Computed values

r2SCAN run on Pt(001)/GaN(0001) interface with Ge on the Ga site, areal density 1.42 × 10¹⁴ cm⁻² (remark: a lone dopant may differ; an idealized interface; this method failed its lab check on Si and Ge) finished: change in electron barrier height upon doping = -0.18 eV
r2SCAN run on Si(001)/CoSi2(001) heterointerface of the sevenfold type with Al atoms occupying Si sites, areal density 0.84 × 10¹⁴ cm⁻² (remark: another sort of site lies lower; an idealized interface; this method failed its lab check) finished: change in electron barrier height upon doping = 0.02 eV
r2SCAN run on Sn in place of Si at the interface of NiSi(100) on Si(111), 1.3×10¹⁴ per cm² (remark: an idealized interface; this method failed its lab check) finished: change in electron barrier height upon doping = -0.04 eV
r2SCAN run on S substituting for As at the Al(001)/GaAs(001) interface, As-terminated, areal density 1.56 × 10¹⁴ cm⁻² (remark: an idealized interface; this method failed its lab check on Si and Ge) finished: change in electron barrier height upon doping = -0.33 eV